Within Boltzmann equation in r2SCAN, with Cu's mass set to 7, Cu<sub>2</sub>BeSiS<sub>4</sub> (I-4) (temperature: 300, mass of: Cu, mass: 7.0) is found to have a mean lattice thermal conductivity at 300 K by the Boltzmann equation in r2SCAN, with one element's mass changed of 42.98 W/(m K), a lattice thermal conductivity in its best direction at 300 K by the Boltzmann equation in r2SCAN, with one element's mass changed of 45.75 W/(m K), a lattice thermal conductivity in its worst direction at 300 K by the Boltzmann equation in r2SCAN, with one element's mass changed of 41.59 W/(m K), a ratio of the best direction's lattice thermal conductivity to the worst's at 300 K by the Boltzmann equation in r2SCAN, with one element's mass changed of 1.10, a mean lattice thermal conductivity with one isotope of each element at 300 K by the Boltzmann equation in r2SCAN, with one element's mass changed of 43.84 W/(m K) and a mean width of the phonons, as a share of their frequency, at 300 K by the Boltzmann equation in r2SCAN, with one element's mass changed of 1.39 %.
Within Boltzmann equation in r2SCAN+rVV10, with Cu's mass set to 200, Cu<sub>6</sub>As<sub>4</sub>S<sub>9</sub> (P2<sub>1</sub>) (temperature: 300, mass of: Cu, mass: 200.0) is found to have a mean lattice thermal conductivity at 300 K by the Boltzmann equation in r2SCAN, with one element's mass changed of 1.73 W/(m K), a lattice thermal conductivity in its best direction at 300 K by the Boltzmann equation in r2SCAN, with one element's mass changed of 1.83 W/(m K), a lattice thermal conductivity in its worst direction at 300 K by the Boltzmann equation in r2SCAN, with one element's mass changed of 1.55 W/(m K), a ratio of the best direction's lattice thermal conductivity to the worst's at 300 K by the Boltzmann equation in r2SCAN, with one element's mass changed of 1.18, a mean lattice thermal conductivity with one isotope of each element at 300 K by the Boltzmann equation in r2SCAN, with one element's mass changed of 1.74 W/(m K) and a mean width of the phonons, as a share of their frequency, at 300 K by the Boltzmann equation in r2SCAN, with one element's mass changed of 2.68 %.
Within Boltzmann equation in r2SCAN, with Si's mass set to 72.6, Ge<sub>2</sub>SiO<sub>6</sub> (P4<sub>2</sub>/mnm) (temperature: 300, grain: 20, mass of: Si, mass: 72.6) is found to have a mean lattice thermal conductivity at 300 K by the Boltzmann equation in r2SCAN, with one element's mass changed of 42.92 W/(m K), a lattice thermal conductivity in its best direction at 300 K by the Boltzmann equation in r2SCAN, with one element's mass changed of 54.35 W/(m K), a lattice thermal conductivity in its worst direction at 300 K by the Boltzmann equation in r2SCAN, with one element's mass changed of 37.20 W/(m K), a ratio of the best direction's lattice thermal conductivity to the worst's at 300 K by the Boltzmann equation in r2SCAN, with one element's mass changed of 1.46, a mean lattice thermal conductivity with one isotope of each element at 300 K by the Boltzmann equation in r2SCAN, with one element's mass changed of 44.99 W/(m K) and a mean width of the phonons, as a share of their frequency, at 300 K by the Boltzmann equation in r2SCAN, with one element's mass changed of 0.84 %.
Within Boltzmann equation in r2SCAN, with Mg's mass set to 65.4, MgZnO2 (Pmc21) (temperature: 300, mass of: Mg, mass: 65.4) is found to have a mean lattice thermal conductivity at 300 K by the Boltzmann equation in r2SCAN, with one element's mass changed of 46.04 W/(m K), a lattice thermal conductivity in its best direction at 300 K by the Boltzmann equation in r2SCAN, with one element's mass changed of 48.72 W/(m K), a lattice thermal conductivity in its worst direction at 300 K by the Boltzmann equation in r2SCAN, with one element's mass changed of 41.69 W/(m K), a ratio of the best direction's lattice thermal conductivity to the worst's at 300 K by the Boltzmann equation in r2SCAN, with one element's mass changed of 1.17, a mean lattice thermal conductivity with one isotope of each element at 300 K by the Boltzmann equation in r2SCAN, with one element's mass changed of 51.81 W/(m K) and a mean width of the phonons, as a share of their frequency, at 300 K by the Boltzmann equation in r2SCAN, with one element's mass changed of 0.73 %.
Within Boltzmann equation in r2SCAN, with B's mass set to 27, AlBN<sub>2</sub> (I-42d) (temperature: 300, grain: 20, mass of: B, mass: 27.0) is found to have a mean lattice thermal conductivity at 300 K by the Boltzmann equation in r2SCAN, with one element's mass changed of 85.22 W/(m K), a lattice thermal conductivity in its best direction at 300 K by the Boltzmann equation in r2SCAN, with one element's mass changed of 90.97 W/(m K), a lattice thermal conductivity in its worst direction at 300 K by the Boltzmann equation in r2SCAN, with one element's mass changed of 73.70 W/(m K), a ratio of the best direction's lattice thermal conductivity to the worst's at 300 K by the Boltzmann equation in r2SCAN, with one element's mass changed of 1.23, a mean lattice thermal conductivity with one isotope of each element at 300 K by the Boltzmann equation in r2SCAN, with one element's mass changed of 93.52 W/(m K) and a mean width of the phonons, as a share of their frequency, at 300 K by the Boltzmann equation in r2SCAN, with one element's mass changed of 0.30 %.
CaHfO<sub>3</sub> (R-3) (temperature: 300, mass of: Ca, mass: 300.0) was studied in Boltzmann equation in r2SCAN, with Ca's mass set to 300, where its mean lattice thermal conductivity at 300 K by the Boltzmann equation in r2SCAN, with one element's mass changed equals 6.73 W/(m K), its lattice thermal conductivity in its best direction at 300 K by the Boltzmann equation in r2SCAN, with one element's mass changed equals 6.91 W/(m K), its lattice thermal conductivity in its worst direction at 300 K by the Boltzmann equation in r2SCAN, with one element's mass changed equals 6.35 W/(m K), its ratio of the best direction's lattice thermal conductivity to the worst's at 300 K by the Boltzmann equation in r2SCAN, with one element's mass changed equals 1.09, its mean lattice thermal conductivity with one isotope of each element at 300 K by the Boltzmann equation in r2SCAN, with one element's mass changed equals 6.88 W/(m K) and its mean width of the phonons, as a share of their frequency, at 300 K by the Boltzmann equation in r2SCAN, with one element's mass changed equals 1.75 %.
K1 O4 Sc1 Zn2 (R$\bar{3}$m, no. 166) (temperature: 300, mass of: K, mass: 133.0) was studied in Boltzmann equation in r2SCAN, with K's mass set to 133, where its mean lattice thermal conductivity at 300 K by the Boltzmann equation in r2SCAN, with one element's mass changed equals 10.68 W/(m K), its lattice thermal conductivity in its best direction at 300 K by the Boltzmann equation in r2SCAN, with one element's mass changed equals 13.04 W/(m K), its lattice thermal conductivity in its worst direction at 300 K by the Boltzmann equation in r2SCAN, with one element's mass changed equals 5.95 W/(m K), its ratio of the best direction's lattice thermal conductivity to the worst's at 300 K by the Boltzmann equation in r2SCAN, with one element's mass changed equals 2.19, its mean lattice thermal conductivity with one isotope of each element at 300 K by the Boltzmann equation in r2SCAN, with one element's mass changed equals 10.92 W/(m K) and its mean width of the phonons, as a share of their frequency, at 300 K by the Boltzmann equation in r2SCAN, with one element's mass changed equals 1.85 %.
Within Boltzmann equation in r2SCAN, with As's mass set to 31, AcAs (Fm-3m) (temperature: 300, mass of: As, mass: 31.0) is found to have a mean lattice thermal conductivity at 300 K by the Boltzmann equation in r2SCAN, with one element's mass changed of 11.81 W/(m K), a lattice thermal conductivity in its best direction at 300 K by the Boltzmann equation in r2SCAN, with one element's mass changed of 11.81 W/(m K), a lattice thermal conductivity in its worst direction at 300 K by the Boltzmann equation in r2SCAN, with one element's mass changed of 11.81 W/(m K), a ratio of the best direction's lattice thermal conductivity to the worst's at 300 K by the Boltzmann equation in r2SCAN, with one element's mass changed of 1.00, a mean lattice thermal conductivity with one isotope of each element at 300 K by the Boltzmann equation in r2SCAN, with one element's mass changed of 11.81 W/(m K) and a mean width of the phonons, as a share of their frequency, at 300 K by the Boltzmann equation in r2SCAN, with one element's mass changed of 1.80 %.
Within Boltzmann equation in r2SCAN, with Ba's mass set to 300, BaZn<sub>2</sub>N<sub>2</sub> (I4<sub>1</sub>/amd) (temperature: 300, mass of: Ba, mass: 300.0) is found to have a mean lattice thermal conductivity at 300 K by the Boltzmann equation in r2SCAN, with one element's mass changed of 3.70 W/(m K), a lattice thermal conductivity in its best direction at 300 K by the Boltzmann equation in r2SCAN, with one element's mass changed of 4.67 W/(m K), a lattice thermal conductivity in its worst direction at 300 K by the Boltzmann equation in r2SCAN, with one element's mass changed of 1.77 W/(m K), a ratio of the best direction's lattice thermal conductivity to the worst's at 300 K by the Boltzmann equation in r2SCAN, with one element's mass changed of 2.64, a mean lattice thermal conductivity with one isotope of each element at 300 K by the Boltzmann equation in r2SCAN, with one element's mass changed of 3.82 W/(m K) and a mean width of the phonons, as a share of their frequency, at 300 K by the Boltzmann equation in r2SCAN, with one element's mass changed of 2.91 %.
Within Boltzmann equation in r2SCAN+rVV10, with Mg's mass set to 112.4, MgCdSb<sub>4</sub> (F222) (temperature: 300, mass of: Mg, mass: 112.4) is found to have a mean lattice thermal conductivity at 300 K by the Boltzmann equation in r2SCAN, with one element's mass changed of 1.87 W/(m K), a lattice thermal conductivity in its best direction at 300 K by the Boltzmann equation in r2SCAN, with one element's mass changed of 2.55 W/(m K), a lattice thermal conductivity in its worst direction at 300 K by the Boltzmann equation in r2SCAN, with one element's mass changed of 1.29 W/(m K), a ratio of the best direction's lattice thermal conductivity to the worst's at 300 K by the Boltzmann equation in r2SCAN, with one element's mass changed of 1.98, a mean lattice thermal conductivity with one isotope of each element at 300 K by the Boltzmann equation in r2SCAN, with one element's mass changed of 1.88 W/(m K) and a mean width of the phonons, as a share of their frequency, at 300 K by the Boltzmann equation in r2SCAN, with one element's mass changed of 2.22 %.
vaterite LuBO<sub>3</sub> (C2/c) (temperature: 300, mass of: O, mass: 4.0) was studied in Boltzmann equation in r2SCAN, with O's mass set to 4, where its mean lattice thermal conductivity at 300 K by the Boltzmann equation in r2SCAN, with one element's mass changed equals 7.42 W/(m K), its lattice thermal conductivity in its best direction at 300 K by the Boltzmann equation in r2SCAN, with one element's mass changed equals 9.11 W/(m K), its lattice thermal conductivity in its worst direction at 300 K by the Boltzmann equation in r2SCAN, with one element's mass changed equals 6.26 W/(m K), its ratio of the best direction's lattice thermal conductivity to the worst's at 300 K by the Boltzmann equation in r2SCAN, with one element's mass changed equals 1.46, its mean lattice thermal conductivity with one isotope of each element at 300 K by the Boltzmann equation in r2SCAN, with one element's mass changed equals 7.44 W/(m K) and its mean width of the phonons, as a share of their frequency, at 300 K by the Boltzmann equation in r2SCAN, with one element's mass changed equals 2.11 %.
Within Boltzmann equation in r2SCAN, with Ir's mass set to 103, ThIrSb (F-43m) (temperature: 300, mass of: Ir, mass: 103.0) is found to have a mean lattice thermal conductivity at 300 K by the Boltzmann equation in r2SCAN, with one element's mass changed of 1.74 W/(m K), a lattice thermal conductivity in its best direction at 300 K by the Boltzmann equation in r2SCAN, with one element's mass changed of 1.74 W/(m K), a lattice thermal conductivity in its worst direction at 300 K by the Boltzmann equation in r2SCAN, with one element's mass changed of 1.74 W/(m K), a ratio of the best direction's lattice thermal conductivity to the worst's at 300 K by the Boltzmann equation in r2SCAN, with one element's mass changed of 1.00, a mean lattice thermal conductivity with one isotope of each element at 300 K by the Boltzmann equation in r2SCAN, with one element's mass changed of 1.74 W/(m K) and a mean width of the phonons, as a share of their frequency, at 300 K by the Boltzmann equation in r2SCAN, with one element's mass changed of 4.44 %.
YScH<sub>2</sub>O<sub>2</sub> (P-4m2) (temperature: 300, mass of: Sc, mass: 88.9) was studied in Boltzmann equation in r2SCAN, with Sc's mass set to 88.9, where its mean lattice thermal conductivity at 300 K by the Boltzmann equation in r2SCAN, with one element's mass changed equals 9.61 W/(m K), its lattice thermal conductivity in its best direction at 300 K by the Boltzmann equation in r2SCAN, with one element's mass changed equals 10.03 W/(m K), its lattice thermal conductivity in its worst direction at 300 K by the Boltzmann equation in r2SCAN, with one element's mass changed equals 8.78 W/(m K), its ratio of the best direction's lattice thermal conductivity to the worst's at 300 K by the Boltzmann equation in r2SCAN, with one element's mass changed equals 1.14, its mean lattice thermal conductivity with one isotope of each element at 300 K by the Boltzmann equation in r2SCAN, with one element's mass changed equals 9.62 W/(m K) and its mean width of the phonons, as a share of their frequency, at 300 K by the Boltzmann equation in r2SCAN, with one element's mass changed equals 2.90 %.
Within Boltzmann equation in r2SCAN+rVV10, with Zn's mass set to 115, ZnIn<sub>2</sub>SnN<sub>4</sub> (Pmn2<sub>1</sub>) (temperature: 300, grain: 20, mass of: Zn, mass: 115.0) is found to have a mean lattice thermal conductivity at 300 K by the Boltzmann equation in r2SCAN, with one element's mass changed of 42.65 W/(m K), a lattice thermal conductivity in its best direction at 300 K by the Boltzmann equation in r2SCAN, with one element's mass changed of 45.35 W/(m K), a lattice thermal conductivity in its worst direction at 300 K by the Boltzmann equation in r2SCAN, with one element's mass changed of 39.78 W/(m K), a ratio of the best direction's lattice thermal conductivity to the worst's at 300 K by the Boltzmann equation in r2SCAN, with one element's mass changed of 1.14, a mean lattice thermal conductivity with one isotope of each element at 300 K by the Boltzmann equation in r2SCAN, with one element's mass changed of 45.21 W/(m K) and a mean width of the phonons, as a share of their frequency, at 300 K by the Boltzmann equation in r2SCAN, with one element's mass changed of 0.39 %.
TmCuZnS3 (R3m) (temperature: 300, mass of: Cu, mass: 23.0) was studied in Boltzmann equation in r2SCAN+rVV10, with Cu's mass set to 23, where its mean lattice thermal conductivity at 300 K by the Boltzmann equation in r2SCAN, with one element's mass changed equals 9.08 W/(m K), its lattice thermal conductivity in its best direction at 300 K by the Boltzmann equation in r2SCAN, with one element's mass changed equals 9.92 W/(m K), its lattice thermal conductivity in its worst direction at 300 K by the Boltzmann equation in r2SCAN, with one element's mass changed equals 7.41 W/(m K), its ratio of the best direction's lattice thermal conductivity to the worst's at 300 K by the Boltzmann equation in r2SCAN, with one element's mass changed equals 1.34, its mean lattice thermal conductivity with one isotope of each element at 300 K by the Boltzmann equation in r2SCAN, with one element's mass changed equals 9.23 W/(m K) and its mean width of the phonons, as a share of their frequency, at 300 K by the Boltzmann equation in r2SCAN, with one element's mass changed equals 3.01 %.
Sc<sub>3</sub>AlO<sub>6</sub> (R-3) (temperature: 300, mass of: Al, mass: 58.9) was studied in Boltzmann equation in r2SCAN, with Al's mass set to 58.9, where its mean lattice thermal conductivity at 300 K by the Boltzmann equation in r2SCAN, with one element's mass changed equals 15.67 W/(m K), its lattice thermal conductivity in its best direction at 300 K by the Boltzmann equation in r2SCAN, with one element's mass changed equals 16.23 W/(m K), its lattice thermal conductivity in its worst direction at 300 K by the Boltzmann equation in r2SCAN, with one element's mass changed equals 14.55 W/(m K), its ratio of the best direction's lattice thermal conductivity to the worst's at 300 K by the Boltzmann equation in r2SCAN, with one element's mass changed equals 1.12, its mean lattice thermal conductivity with one isotope of each element at 300 K by the Boltzmann equation in r2SCAN, with one element's mass changed equals 15.67 W/(m K) and its mean width of the phonons, as a share of their frequency, at 300 K by the Boltzmann equation in r2SCAN, with one element's mass changed equals 1.29 %.
YbTa<sub>2</sub>O<sub>6</sub> (Pnma) (temperature: 300, mass of: Yb, mass: 87.6) was studied in Boltzmann equation in r2SCAN, with Yb's mass set to 87.6, where its mean lattice thermal conductivity at 300 K by the Boltzmann equation in r2SCAN, with one element's mass changed equals 6.40 W/(m K), its lattice thermal conductivity in its best direction at 300 K by the Boltzmann equation in r2SCAN, with one element's mass changed equals 9.41 W/(m K), its lattice thermal conductivity in its worst direction at 300 K by the Boltzmann equation in r2SCAN, with one element's mass changed equals 4.87 W/(m K), its ratio of the best direction's lattice thermal conductivity to the worst's at 300 K by the Boltzmann equation in r2SCAN, with one element's mass changed equals 1.93, its mean lattice thermal conductivity with one isotope of each element at 300 K by the Boltzmann equation in r2SCAN, with one element's mass changed equals 6.41 W/(m K) and its mean width of the phonons, as a share of their frequency, at 300 K by the Boltzmann equation in r2SCAN, with one element's mass changed equals 1.73 %.
Within Boltzmann equation in r2SCAN, with Be's mass set to 24.3, Be<sub>3</sub>As<sub>2</sub> (P4<sub>2</sub>/nmc) (temperature: 300, mass of: Be, mass: 24.3) is found to have a mean lattice thermal conductivity at 300 K by the Boltzmann equation in r2SCAN, with one element's mass changed of 7.26 W/(m K), a lattice thermal conductivity in its best direction at 300 K by the Boltzmann equation in r2SCAN, with one element's mass changed of 8.23 W/(m K), a lattice thermal conductivity in its worst direction at 300 K by the Boltzmann equation in r2SCAN, with one element's mass changed of 5.32 W/(m K), a ratio of the best direction's lattice thermal conductivity to the worst's at 300 K by the Boltzmann equation in r2SCAN, with one element's mass changed of 1.55, a mean lattice thermal conductivity with one isotope of each element at 300 K by the Boltzmann equation in r2SCAN, with one element's mass changed of 7.26 W/(m K) and a mean width of the phonons, as a share of their frequency, at 300 K by the Boltzmann equation in r2SCAN, with one element's mass changed of 1.54 %.
AlTe (P63/mmc) (temperature: 300, mass of: Al, mass: 114.8) was studied in Boltzmann equation in r2SCAN+rVV10, with Al's mass set to 114.8, where its mean lattice thermal conductivity at 300 K by the Boltzmann equation in r2SCAN, with one element's mass changed equals 10.02 W/(m K), its lattice thermal conductivity in its best direction at 300 K by the Boltzmann equation in r2SCAN, with one element's mass changed equals 14.32 W/(m K), its lattice thermal conductivity in its worst direction at 300 K by the Boltzmann equation in r2SCAN, with one element's mass changed equals 1.43 W/(m K), its ratio of the best direction's lattice thermal conductivity to the worst's at 300 K by the Boltzmann equation in r2SCAN, with one element's mass changed equals 10.00, its mean lattice thermal conductivity with one isotope of each element at 300 K by the Boltzmann equation in r2SCAN, with one element's mass changed equals 10.19 W/(m K) and its mean width of the phonons, as a share of their frequency, at 300 K by the Boltzmann equation in r2SCAN, with one element's mass changed equals 0.78 %.
Within Boltzmann equation in r2SCAN+rVV10, with V's mass set to 24.3, Mg<sub>3</sub>VS<sub>4</sub> (Pm-3m) (temperature: 300, mass of: V, mass: 24.3) (remark: without scattering by spins) is found to have a mean lattice thermal conductivity at 300 K by the Boltzmann equation in r2SCAN, with one element's mass changed of 24.58 W/(m K), a lattice thermal conductivity in its best direction at 300 K by the Boltzmann equation in r2SCAN, with one element's mass changed of 24.58 W/(m K), a lattice thermal conductivity in its worst direction at 300 K by the Boltzmann equation in r2SCAN, with one element's mass changed of 24.58 W/(m K), a ratio of the best direction's lattice thermal conductivity to the worst's at 300 K by the Boltzmann equation in r2SCAN, with one element's mass changed of 1.00, a mean lattice thermal conductivity with one isotope of each element at 300 K by the Boltzmann equation in r2SCAN, with one element's mass changed of 25.69 W/(m K) and a lattice thermal conductivity along a at 300 K by the Boltzmann equation in r2SCAN, with one element's mass changed of 24.58 W/(m K).
Within Boltzmann equation in r2SCAN, with Mg's mass set to 65.4, MgSc<sub>2</sub>O<sub>4</sub> (Fd-3m) (temperature: 300, mass of: Mg, mass: 65.4) is found to have a mean lattice thermal conductivity at 300 K by the Boltzmann equation in r2SCAN, with one element's mass changed of 22.00 W/(m K), a lattice thermal conductivity in its best direction at 300 K by the Boltzmann equation in r2SCAN, with one element's mass changed of 22.00 W/(m K), a lattice thermal conductivity in its worst direction at 300 K by the Boltzmann equation in r2SCAN, with one element's mass changed of 22.00 W/(m K), a ratio of the best direction's lattice thermal conductivity to the worst's at 300 K by the Boltzmann equation in r2SCAN, with one element's mass changed of 1.00, a mean lattice thermal conductivity with one isotope of each element at 300 K by the Boltzmann equation in r2SCAN, with one element's mass changed of 22.44 W/(m K) and a mean width of the phonons, as a share of their frequency, at 300 K by the Boltzmann equation in r2SCAN, with one element's mass changed of 1.32 %.
Within Boltzmann equation in r2SCAN, with Sn's mass set to 72.6, Sn<sub>4</sub>WO<sub>11</sub> (P-1) (temperature: 300, mass of: Sn, mass: 72.6) is found to have a mean lattice thermal conductivity at 300 K by the Boltzmann equation in r2SCAN, with one element's mass changed of 13.66 W/(m K), a lattice thermal conductivity in its best direction at 300 K by the Boltzmann equation in r2SCAN, with one element's mass changed of 17.20 W/(m K), a lattice thermal conductivity in its worst direction at 300 K by the Boltzmann equation in r2SCAN, with one element's mass changed of 9.04 W/(m K), a ratio of the best direction's lattice thermal conductivity to the worst's at 300 K by the Boltzmann equation in r2SCAN, with one element's mass changed of 1.90, a mean lattice thermal conductivity with one isotope of each element at 300 K by the Boltzmann equation in r2SCAN, with one element's mass changed of 13.81 W/(m K) and a mean width of the phonons, as a share of their frequency, at 300 K by the Boltzmann equation in r2SCAN, with one element's mass changed of 0.89 %.
TlIn<sub>3</sub>S<sub>3</sub> (Pnnm) (temperature: 300, mass of: Tl, mass: 115.0) was studied in Boltzmann equation in r2SCAN, with Tl's mass set to 115, where its mean lattice thermal conductivity at 300 K by the Boltzmann equation in r2SCAN, with one element's mass changed equals 1.22 W/(m K), its lattice thermal conductivity in its best direction at 300 K by the Boltzmann equation in r2SCAN, with one element's mass changed equals 2.05 W/(m K), its lattice thermal conductivity in its worst direction at 300 K by the Boltzmann equation in r2SCAN, with one element's mass changed equals 0.58 W/(m K), its ratio of the best direction's lattice thermal conductivity to the worst's at 300 K by the Boltzmann equation in r2SCAN, with one element's mass changed equals 3.54, its mean lattice thermal conductivity with one isotope of each element at 300 K by the Boltzmann equation in r2SCAN, with one element's mass changed equals 1.22 W/(m K) and its mean width of the phonons, as a share of their frequency, at 300 K by the Boltzmann equation in r2SCAN, with one element's mass changed equals 2.71 %.
Within Boltzmann equation in r2SCAN+rVV10, with Zn's mass set to 9, ZnBeSe<sub>2</sub> (P-4m2) (temperature: 300, mass of: Zn, mass: 9.0) is found to have a mean lattice thermal conductivity at 300 K by the Boltzmann equation in r2SCAN, with one element's mass changed of 50.29 W/(m K), a lattice thermal conductivity in its best direction at 300 K by the Boltzmann equation in r2SCAN, with one element's mass changed of 52.83 W/(m K), a lattice thermal conductivity in its worst direction at 300 K by the Boltzmann equation in r2SCAN, with one element's mass changed of 45.20 W/(m K), a ratio of the best direction's lattice thermal conductivity to the worst's at 300 K by the Boltzmann equation in r2SCAN, with one element's mass changed of 1.17, a mean lattice thermal conductivity with one isotope of each element at 300 K by the Boltzmann equation in r2SCAN, with one element's mass changed of 67.84 W/(m K) and a mean width of the phonons, as a share of their frequency, at 300 K by the Boltzmann equation in r2SCAN, with one element's mass changed of 0.40 %.